Simulation summary

crystal	symmetry	functional	enthalpy of formation [eV atom⁻¹]
Ca11C2N10	#136	r²SCAN	-0.99